First-principles data

Formula & Method & Result \\
\hline
Cu Σ9(221) GB + S_i (site 1, 2× cell) & PET-MAD (a learned potential) & ΔE_seg per defect -0.486 eV; grain boundary expansion 0.633 Å \\
a Σ9(221) grain boundary in Cu with C in hole 1 and C in hole 2 and C for its roomy atom & PET-MAD (a learned potential) & ΔE_seg per defect -1.14 eV; grain boundary energy (GBE) -1.99 J/m^2; grain boundary expansion 1.04 Å \\
Σ5 twist (100) grain boundary in Mo, second form, with its roomy atom taken out, in a 2-fold cell & PET-MAD (a learned potential) & ΔE_seg per defect -0.227 eV; grain boundary energy (GBE) 2.69 J/m^2; grain boundary expansion 0.469 Å \\
Ru(10-11) GB with C_i at site 1 and C_Ru at the large-volume site & PET-MAD (a learned potential) & ΔE_seg per defect -0.166 eV; grain boundary energy (GBE) -0.00544 J/m^2; grain boundary expansion 1.18 Å \\
a Σ3 twist (110) grain boundary in Mo with C in hole 1 and C in hole 2 & PET-MAD (a learned potential) & ΔE_seg per defect -1.18 eV; grain boundary expansion 0.427 Å \\
Ru (20-21) grain boundary with O at interstitial site 1 & PET-MAD (a learned potential) & ΔE_seg per defect -1.10 eV; grain boundary energy (GBE) 0.0908 J/m^2; grain boundary expansion 0.366 Å \\
a Σ3(111) grain boundary in Ir with Si for its roomy atom and Si for its tight atom, in a 2-fold cell & LDA (Quantum ESPRESSO, on a learned potential's structure, grain ang: 13, mesh ang: 40) & ΔE_seg per defect -0.79 eV; grain boundary energy (GBE) -1.81 J/m^2 \\
Mo Σ3(112) grain boundary with B substituted at the tight site & PET-MAD (a learned potential) & ΔE_seg per defect -1.35 eV; grain boundary energy (GBE) -1.19 J/m^2; grain boundary expansion 0.506 Å \\
Σ17(334) boundary in molybdenum whose interstice 3 is occupied by sulfur & PET-MAD (a learned potential) & ΔE_seg per defect -2.48 eV; grain boundary energy (GBE) 0.427 J/m^2; grain boundary expansion 0.484 Å \\
Σ9(114) W GB interstitially co-doped with Si (position 1) and C (position 3) & r²SCAN (our DFT code, on a learned potential's structure, coarse mesh) & ΔE_seg per defect -1.57 eV; grain boundary energy (GBE) 0.273 J/m^2 \\
a Σ5(210) grain boundary in Cu, second form, with its roomy atom taken out, in a 2-fold cell & PET-MAD (a learned potential) & ΔE_seg per defect 0.0667 eV; grain boundary energy (GBE) 1.41 J/m^2; grain boundary expansion 0.455 Å \\
Σ17(410) boundary in copper with one O atom inserted in cavity 1 and another in cavity 2 & PET-MAD (a learned potential) & ΔE_seg per defect -1.14 eV; grain boundary energy (GBE) -0.43 J/m^2; grain boundary expansion 0.817 Å \\
a (10-11) grain boundary in Ru with B in hole 1 & PET-MAD (a learned potential) & ΔE_seg per defect -1.12 eV; grain boundary energy (GBE) -0.961 J/m^2; grain boundary expansion 0.500 Å \\
vacancy-containing (11-22) grain boundary in ruthenium (expanded site and compressed site both vacant) & PET-MAD (a learned potential) & ΔE_seg per defect -1.39 eV; grain boundary energy (GBE) 1.70 J/m^2; grain boundary expansion 0.346 Å \\
F-decorated Σ3(112) GB in Mo (interstitial position 1) & PET-MAD (a learned potential) & ΔE_seg per defect -1.90 eV; grain boundary energy (GBE) -1.90 J/m^2; grain boundary expansion 0.850 Å \\
S-decorated Ru (11-21) grain boundary (interstitial site 1 + loose and tight substitutional sites) & r²SCAN (VASP, on a learned potential's structure, coarse mesh) & ΔE_seg per defect -2.00 eV; grain boundary energy (GBE) -3.58 J/m^2 \\
(10-15) grain boundary in Ru with C in hole 2 and S for its roomy atom and S for its tight atom & PET-MAD (a learned potential) & ΔE_seg per defect -1.08 eV; grain boundary expansion 1.05 Å \\
Σ3 (110) twist grain boundary in Mo with substitutional O at the tight site & PET-MAD (a learned potential) & ΔE_seg per defect -0.905 eV; grain boundary energy (GBE) -0.0346 J/m^2; grain boundary expansion 0.583 Å \\